DFT results

When the (100) surface of Hf2Ti2BiSb (I4mm) (4.0 Å film) is calculated with PBEsol, the vacuum work function is 3.75 eV. When BiIn₃Se(100) surface (P2₁/m, #11) (13.0 Å film) is calculated with PBEsol, the vacuum work function is 4.52 eV. We ran WC on Ga₂Co₂Ge(10-10) surface (P-3m1, #164) (13.7 Å film) and found that its vacuum work function is 4.60 eV. We ran PBEsol on Mn₂TaGe(110) surface (Fm-3m, #225) (4.2 Å film) and found that its vacuum work function is 4.36 eV.